First-principles data

| Crystal | Space group | System | Method | Remark | Result |
|---|---|---|---|---|---|
| silver aluminium telluride (AgAlTe$_2$) | I$\bar{4}$2d, no. 122 | +0.75% (001) biaxial strain | SCAN | - | hole effective mass m$_h$* harmonically averaged over directions 0.288 m₀ |
| Cd2 S1 Se1 Te2 Zn2 | P3m1 | keeping the Hg₂Zn₂SeSTe₂ lattice | optB88-vdW+U | - | hole effective mass m$_h$* harmonically averaged over directions 0.195 m₀ |
| GeO$_4$Si | C2, no. 5 | +1.5% [100] uniaxial strain | DFT-PBEsol | doubtful | hole effective mass m$_h$* harmonically averaged over directions 4.588 m₀ |
| InN$_2$Sc | P3m1, no. 156 | - | LDA (VWN) | doubtful | hole effective mass m$_h$* harmonically averaged over directions 0.617 m₀ |
| Ge$_3$N$_8$Si$_3$ | R3, no. 146 | -3% (0001) biaxial strain | DFT-PBE | doubtful | hole effective mass m$_h$* harmonically averaged over directions 1.284 m₀ |
| double perovskite cesium sodium lanthanum chloride | - | - | optB88-vdW | doubtful | hole effective mass m$_h$* harmonically averaged over directions 1.973 m₀ |
| Ba$_2$O$_9$SrTi$_3$ | P4/mmm, no. 123 | -1.5% [100] uniaxial strain | DFT (r2SCAN) | doubtful | hole effective mass m$_h$* harmonically averaged over directions 1.240 m₀ |
| C$_5$GeSi$_4$ | I$\bar{4}$m2, no. 119 | - | DFT-PBE | - | hole effective mass m$_h$* harmonically averaged over directions 0.467 m₀; G$_{VRH}$ 177.4 GPa; E$_{Hill}$ 413.0 GPa; single-crystal elastic constant C11 474.8 GPa; single-crystal elastic constant C12 18.49 GPa |
| W3MoSe8 | P-6m2 | +1% biaxial strain in the (0001) plane | PBE+D3(BJ) | - | hole effective mass m$_h$* harmonically averaged over directions 0.820 m₀; energy difference ΔE with respect to the unstrained lattice 2.669 meV atom⁻¹; avg. in-plane stress (+ = tension) 2.215 GPa |
| Cl$_5$INa$_6$ | Cmmm, no. 65 | +1% (001) biaxial strain | DFT-PBE | doubtful | hole effective mass m$_h$* harmonically averaged over directions 1.311 m₀ |
| LaYAl2O6 | R32 | - | DFT (r2SCAN) | doubtful | hole effective mass m$_h$* harmonically averaged over directions 1.021 m₀ |
| GeN$_4$Si$_2$ | Pm, no. 6 | +1.6% [001] uniaxial strain | DFT-PBEsol | - | hole effective mass m$_h$* harmonically averaged over directions 1.201 m₀; energy difference ΔE with respect to the unstrained lattice 2.292 meV atom⁻¹; uniaxial stress (tension positive) 4.300 GPa |
| norsethite BaC$_2$MgO$_6$ | R$\bar{3}$c, no. 167 | at 16 GPa | DFT-PBE | - | hole effective mass m$_h$* harmonically averaged over directions 1.787 m₀ |
| BH$_2$O$_3$RbZn$_2$ | R32, no. 155 | - | AM05 | doubtful | hole effective mass m$_h$* harmonically averaged over directions 3.594 m₀ |
| bismuth fluoride (BiF$_3$) | Pm$\bar{3}$m, no. 221 | - | DFT (r2SCAN) | - | hole effective mass m$_h$* harmonically averaged over directions 0.283 m₀; G$_{VRH}$ 24.86 GPa; E$_{Hill}$ 67.26 GPa; single-crystal elastic constant C11 195.8 GPa; single-crystal elastic constant C12 16.26 GPa |
| InN$_4$ScY$_2$ | R3m, no. 160 | - | DFT (r2SCAN) | - | hole effective mass m$_h$* harmonically averaged over directions 0.447 m₀ |